PBEsol predicts that CoPtCu [P3m1] (biaxial ε∥ = -0.8%, (0001) plane) has a net moment of 0.63 μB/atom.
PBEsol predicts that K3ClI2 [P-3m1] (biaxial ε∥ = +2.4%, (11-20) plane) has a lowest optical phonon at the zone centre (negative if imaginary) of 38.77 cm⁻¹, a mean electronic relative permittivity of 2.771 and a long-wavelength refractive index (mean over directions) of 1.665.